{"compound": "B at the coincidence-site interface formed by joining Rh(111) to Ti(0001)", "system": "one solute atom per 1.00 nm², matched at 16:13 surface cells, rotated by 13.9°, Ti strained by 1.6% and 1.6%", "method": "RPBE", "remark": "not checked against measurements; an idealized interface, with no sites tried inside the Ti; a lower structure may exist", "segregation energy at the most stable site, relative to an interstitial site in bulk Rh (negative = favorable segregation) [eV]": -0.21}